Computed values

intermetallic Pd4Pt4Zn (I4/mmm) by r2SCAN => ρλ figure of merit along the worst transport axis 7.66 ×10⁻¹⁶ Ω m²
YSb3 (Pmm2) by r²SCAN+rVV10 => D(EF) 0.049 per eV per atom